DFT results

Formula	Symmetry	Method	Result
HfTa$_2$C$_2$ (hafnium tantalum carbide)	Immm	MS-B86bl	density of states within about 0.4 eV of the Fermi level 0.301 states/eV per atom
Y-Zr-Ag compound Y$_2$Zr$_2$Ag	I4/mmm	HSE03	calculated band gap 0.00 eV